Al3CuNiZnY3 (P-6) by PET-OMat-S (machine-learned potential) => shear modulus (Hill average) 34.51 GPa, Young's modulus (Hill average) 90.28 GPa, elastic constant C11 121.7 GPa, elastic constant C12 40.20 GPa, elastic constant C13 72.11 GPa, elastic constant C33 93.76 GPa
SnZn2Se4 (I-42m) by LDA => shear modulus (Hill average) 23.88 GPa, Young's modulus (Hill average) 60.08 GPa, elastic constant C11 59.13 GPa, elastic constant C12 28.38 GPa, elastic constant C13 33.25 GPa, elastic constant C33 65.47 GPa
Zr3Mo3C4 (C2) by PET-OMAD-S (machine-learned potential) => shear modulus (Hill average) 105.5 GPa, Young's modulus (Hill average) 273.4 GPa, Poisson's ratio (Hill average) 0.295, longitudinal speed of sound in a polycrystal 6.847 km/s, transverse speed of sound in a polycrystal 3.689 km/s, elastic Debye temperature 520.7 K
ZnSnSeTe (Pmn2_1) by r²SCAN+rVV10 => shear modulus (Hill average) 11.39 GPa, Young's modulus (Hill average) 28.25 GPa, Poisson's ratio (Hill average) 0.241
Hg4STe3 (P3m1) by PET-OMat-S (machine-learned potential) => shear modulus (Hill average) 13.13 GPa, Young's modulus (Hill average) 35.07 GPa, elastic constant C11 53.38 GPa, elastic constant C12 29.71 GPa, elastic constant C13 22.69 GPa, elastic constant C33 62.85 GPa
Li2MgGa (Fm-3m) by PET-OMAD-S (machine-learned potential) => shear modulus (Hill average) 19.67 GPa, Young's modulus (Hill average) 49.38 GPa, elastic constant C11 41.35 GPa, elastic constant C12 29.80 GPa, elastic constant C44 41.77 GPa, Poisson's ratio (Hill average) 0.255
Ga4In2N2SbAs3 (P1) by PBEsol => shear modulus (Hill average) 40.85 GPa, Young's modulus (Hill average) 104.7 GPa, highest zone-centre vibration of the computed cell 590.2 cm⁻¹, energy of mixing from Ga2InNSb2 and Ga2InNAs2 in the Imm2 structure 13.11 meV/atom, Poisson's ratio (Hill average) 0.281, longitudinal speed of sound in a polycrystal 4.757 km/s
TaWInC (P-6m2) by PET-MAD-S 1.6 (machine-learned potential) => shear modulus (Hill average) 86.82 GPa, Young's modulus (Hill average) 220.2 GPa, elastic constant C11 256.1 GPa, elastic constant C12 82.78 GPa, elastic constant C13 115.5 GPa, elastic constant C33 294.0 GPa